Ti<sub>2</sub>Al (Cmcm), at the lattice parameters of V<sub>2</sub>Al
functional: r²SCAN+D3(BJ)
net magnetic moment μ: 0.47 μB per atom

TaMnCrS<sub>6</sub> (Cm)
functional: DFT (r2SCAN)
net magnetic moment μ: 0.67 μB per atom

SrCo<sub>3</sub>Al<sub>2</sub> (P6/mmm)
functional: vdW-DF-cx
net magnetic moment μ: 0.29 μB per atom

Mn2Si2Y (#139), cell parameters taken from ScMn2Si2
functional: PBEsol+SOC
net magnetic moment μ: 0.64 μB per atom

Zr<sub>2</sub>CrAu (Fm-3m), at the lattice parameters of Zr<sub>2</sub>MoAu
functional: MS-B86bl
net magnetic moment μ: 0.50 μB per atom

Ti<sub>2</sub>Ru (P-3m1)
functional: DFT (LDA)
net magnetic moment μ: 0.00 μB per atom

W<sub>3</sub>Fe<sub>5</sub> (P4/mmm), pressurized to 1.5 GPa
functional: LDA (VWN)
net magnetic moment μ: 1.12 μB per atom

Ba2CoZnO2Se2 (P3m1), on the lattice of Sr2CoZnO2Se2
functional: DFT (r2SCAN)
net magnetic moment μ: 0.38 μB per atom